Computed values

| crystal | case | functional | remark | log10 of the unblocked reaction probability per gas-surface encounter at 300 °C (no blocking by the layer) |
|---|---|---|---|---|
| surface reaction HCOOH_ads → COOH_ads + H_ads on Ru(0001) with 9.8 × 10¹⁴ cm⁻² of preadsorbed CO | supercell area of 1.02 nm² | harmonic transition-state theory on r2SCAN+rVV10//rev-vdW-DF2 | the same calculation in rev-vdW-DF2 missed its lab check on clean surfaces' barriers; any barrier to entering the layer is left out | -0.9 |
| loss of one H atom from adsorbed Si2H6 to the Mo(110) surface, leaving SiH3SiH2* and H*, at an oxygen precoverage of 10.7 atoms per nm² | supercell area of 1.12 nm² | harmonic transition-state theory on rev-vdW-DF2 | this method missed its lab check on clean surfaces' barriers; the layer has a lower arrangement that the search missed; the barrier may be too low, as DFT didn't follow the whole path; any barrier to entering the layer is left out | 0.0 |